[rev-vdW-DF2] lithium gallium selenide in Pccm, No. 49: energy difference ΔE with respect to the Ibam ordered configuration = 23.57 meV atom⁻¹